Formula & System & Method & Remark & Result \\
\hline
gold at the coincidence-lattice interface between the (111) face of Cu and the (0001) face of Ru & one solute atom per 0.72 nm², matched at 13:12 surface cells, rotated by 16.1°, Ru strained by -2.7% and -2.7% & DFT (r2SCAN) & this method missed its lab check; an idealized interface, with no sites tried inside the Ru; the conductor would break within itself first & free-surface minus interface segregation energy per solute atom (Rice-Wang, negative = embrittling), with the solute on the Ru fracture surface 0.11 eV; ΔW_sep (solute on the Ru fracture surface) 0.02 J/m² \\
Co at the Cu Σ3 (112)[1-10] symmetric tilt GB (fcc) & one solute atom per 0.63 nm² & DFT (PBEsol) & only its sign in r2SCAN was checked against measurements & Δ(2γ_int) per solute atom in the Rice-Wang model, solute at its most stable site on either fracture surface (negative = embrittling) 0.01 eV \\
Ti substituting for Ir at the Σ3 (111)[1-10] symmetric tilt grain boundary in IrAl with the CsCl structure & one solute atom per 0.62 nm² & DFT (r2SCAN) & not checked against measurements; the fracture surfaces are metastable & Δ(2γ_int) per solute atom in the Rice-Wang model, solute at its most stable site on either fracture surface (negative = embrittling) -1.32 eV; change in the Griffith work of interfacial separation due to the solute (most stable site on either fracture surface) -0.34 J/m²; solute segregation energy to the free surface of IrAl, substitutional bulk reference, most favourable site on either fracture surface (negative favours segregation) -2.26 eV \\
Cl incorporated on an interfacial Sc lattice site in a commensurate Al3Sc(111)/Ru(0001) heterostructure & one solute atom per 0.87 nm², matched at 3:13 surface cells, rotated by 16.1°, Ru strained by 2.7% and 2.7% & DFT (PBEsol) & the same calculation in r2SCAN missed its lab check; an idealized interface, with no sites tried inside the Ru; the conductor would break within itself first & Rice-Wang embrittlement energy per solute atom, signed negative for embrittlers and positive for cohesion enhancers, solute ending up on the Al3Sc fracture surface -1.51 eV \\
O segregated at the Σ9 (114)[1-10] symmetric tilt grain boundary in fcc Ir & one solute atom per 1.25 nm² & RPBE & only its sign in r2SCAN was checked against measurements; the parted cell's thin grains changed as it relaxed & Δ(2γ_int) per solute atom in the Rice-Wang model, solute at its most stable site on either fracture surface (negative = embrittling) -2.61 eV \\
Co substituting for Al at the (101)[010] symmetric tilt grain boundary in θ-CuAl2 & one solute atom per 0.92 nm² & DFT (r2SCAN) & not checked against measurements; a lower structure of the clean boundary exists & Δ(2γ_int) per solute atom in the Rice-Wang model, solute at its most stable site on either fracture surface (negative = embrittling) 0.65 eV; change in the Griffith work of interfacial separation due to the solute (most stable site on either fracture surface) 0.11 J/m²; solute segregation energy to the free surface of CuAl2, substitutional bulk reference, most favourable site on either fracture surface (negative favours segregation) -0.10 eV \\
In segregated at the Σ7 (21-30)[0001] symmetric tilt grain boundary in hcp Ru & one solute atom per 0.61 nm² & DFT (r2SCAN) & only its sign was checked against measurements; the host has moments that may be an artifact & Δ(2γ_int) per solute atom in the Rice-Wang model, solute at its most stable site on either fracture surface (negative = embrittling) -1.03 eV; change in the Griffith work of interfacial separation due to the solute (most stable site on either fracture surface) -0.27 J/m² \\
Sn substituting for Al at the Σ3 (112)[1-10] symmetric tilt grain boundary in RuAl with the CsCl structure & one solute atom per 0.87 nm² & DFT (r2SCAN) & not checked against measurements; the host has moments that may be an artifact & Δ(2γ_int) per solute atom in the Rice-Wang model, solute at its most stable site on either fracture surface (negative = embrittling) -1.47 eV; change in the Griffith work of interfacial separation due to the solute (most stable site on either fracture surface) -0.27 J/m²; solute segregation energy to the free surface of RuAl, substitutional bulk reference, most favourable site on either fracture surface (negative favours segregation) -1.55 eV \\
Nb at the coincidence interface of Mo(110) with β-Si3N4(0001) & one solute atom per 1.05 nm², matched at 15:2 surface cells, rotated by 19.5°, Si3N4 strained by 3.6% and 1.5% & DFT (PBEsol) & the same calculation in r2SCAN missed its lab check; an idealized interface, with no sites tried inside the Si3N4; includes a transfer of charge that parted faces wouldn't have & Rice-Wang embrittlement energy per solute atom, signed negative for embrittlers and positive for cohesion enhancers, solute ending up on the Si3N4 fracture surface 0.67 eV \\
Pd at the Σ3 (111)[1-10] symmetric tilt grain boundary in bcc Mo & one solute atom per 0.69 nm² & DFT (r2SCAN) & only its sign was checked against measurements & Rice-Wang ΔW_sep per solute, no solute migration to a better surface site after cleavage (< 0 embrittling) -0.25 eV; change in work of separation per area, solute retained at the site exposed by cleavage -0.06 J/m² \\
Mo_Ti at the (011) twin boundary in C54 TiSi2 & one solute atom per 1.13 nm², with a the shortest axis and c the longest & DFT (PBEsol) & not checked against measurements & Δ(2γ_int) per solute atom in the Rice-Wang model, solute at its most stable site on either fracture surface (negative = embrittling) -0.10 eV \\
interstitial H at the coincidence interface of Pnma NiSi(010) with two sheets of graphene & one solute atom per 1.13 nm², matched at 4:21 surface cells, rotated by 12.6°, graphene strained by 2.4% and 1% & r²SCAN+rVV10 & the same calculation in r2SCAN missed its lab check; an idealized interface, with no sites tried inside the graphene & Rice-Wang strengthening potency per solute atom for solute remaining on graphene after fracture (negative for an embrittler) 1.94 eV; change in the work of separation per area (solute on the graphene fracture surface) 0.27 J/m² \\